DFT results

CoNbPt$_2$ (space group P4/mmm) was studied in r2SCAN, where its absolute value of the spin moment μ$_S$ at the Co site (SOC included) equals 1.64 Bohr magnetons.

Within r2SCAN, CuPd$_4$Pt (space group P2/m) is found to have an absolute value of the spin moment μ$_S$ at the Pd site (SOC included) of 0.16 Bohr magnetons, an absolute value of the spin moment μ$_S$ at the Pt site (SOC included) of 0.16 Bohr magnetons and a net spin magnetic moment including spin–orbit interaction of 0.75 μB per formula unit.